{"compound": "Zr6TaNi6B8", "space_group": "P6/m, no. 175", "method": "DFT (PBE)", "formation energy [eV per atom]": -0.7}